1. monoclinic zirconium dioxide [P2₁/c], Os dopant on a Zr site, charge -2, atom: Zr with 7 O at 2.03 to 2.45 Å and 1 Os at 2.79 Å, 2.8 Å from the defect: PBEsol ΔSCF on r²SCAN geometries (remark: such values missed their lab check, which had only other elements) Zr 3d BE shift vs. pristine crystal -1.07 eV
2. In2O3 (Ia-3) with Te on 3.12% of the In sites (9.5×10²⁰ cm⁻³), periodic array of neutral dopants, site beside 6 O, at the undoped r2SCAN lattice, site symmetry 3, no spin-orbit coupling: TASK on r²SCAN geometries (remark: not checked against measurements; another form is close in energy, and other methods may prefer it) electron Fermi energy referenced to the conduction band edge 0.906 eV
3. α-cristobalite SiO₂(101) surface with 4.9 single silanol groups per nm², C atom (in a molecule with no bond to the surface; bonded to 3 H and C) of intact adsorbed Si(nPr)(OMe)3, θ = 0.61 nm⁻²: PBEsol ΔSCF on r²SCAN+rVV10 geometries (remark: not checked against measurements) core-level C 1s binding-energy shift (relative to C bonded to 3 H and C in gaseous Si(nPr)(OMe)3) 0.60 eV
4. ferroelectric orthorhombic hafnia, Sc–N defect pair (Sc(Hf)–N(O)), charge +1, at a 3-fold site of O, C1 symmetry, local vibrational mode: the only one, mainly a stretch of O-N: HSE06 at r²SCAN's lattice (remark: its lab check passed, but had no case like this) harm. freq. 1027 1/cm
5. a-Al₂O₃/β-Ga₂O₃(2̄01), O vacancy (charge +2; 1.0 Å into the amorphous Al2O3 from the interface; nearest its centre are O at 2.1 Å, Al at 2.2 Å and Al at 2.2 Å) in a stack: PBEsol on HSE06 geometries (remark: atoms' shifts narrowly missed their lab check; one small model of the interface; the glass has partly ordered) defect-induced initial-state O 1s core-level shift for one atom 2.1 Å from the defect center 0.67 eV, defect-induced initial-state Al 2p binding-energy shift for one atom 2.2 Å from the defect center (lower-valued of 2 site types at that distance) 0.71 eV, change in Al 2p binding energy on introducing the defect (initial-state model, single atom, higher in value of 2 kinds of site 2.2 Å from the defect centre) 0.94 eV, defect-induced initial-state O 1s core-level shift for one atom 2.4 Å from the defect center 1.22 eV, defect-induced initial-state O 1s core-level shift for one atom 2.5 Å from the defect center 1.13 eV, defect-induced initial-state O 1s core-level shift for one atom 2.6 Å from the defect center 0.78 eV
6. bare TiN film surface, (100) orientation, reaction Zr(NEtMe)4 → Zr(NEtMe)3* + NEtMe* (dissociative adsorption), surface cell area 1.16 nm²: RPBE//r²SCAN+rVV10 (remark: not checked against measurements) adsorption energy before reaction (negative if bound) 1.28 eV, energy change on going from the separated reactants to the product 1.62 eV, reaction energy at the most stable site found, from separated reactants to product 1.20 eV
7. TiN/o-Hf₀.₅Zr₀.₅O₂/TiN stack in short circuit ((001)-oriented Pca2_1 film, Ti-terminated (111) electrodes), 8 cation planes thick, ordered alloy, rock-salt TiN strained to fit the film, single domain, polarization counted from cubic fluorite, with Si in place of all the outermost cations at its top interface, polarized away from the top interface: LDA on r²SCAN+rVV10 geometries (remark: the same calculation in HSE06 missed its lab check; an interface reacted; the film became distorted at an interface) electron Schottky barrier height with polarization pointing away from the interface 1.34 eV, conduction-band offset from the electrode Fermi level (P toward the interface) 0.21 eV, Φp (P pointing away from the interface) 2.65 eV, Φp (P pointing toward the interface) 3.78 eV
8. near-interface V_Ga at HfO₂/GaN(0001), 6.1 Å into GaN from interface 1, Ga-polarity (0001) face of GaN touching HfO₂, 4 bonds to N: HSE (remark: one site in one model; shallow levels aren't counted; the defect moves or rebonds away from this site) equilibrium charge state with EF = E_VBM of GaN 3 e, equilibrium charge state with EF at the conduction band edge of GaN -3 e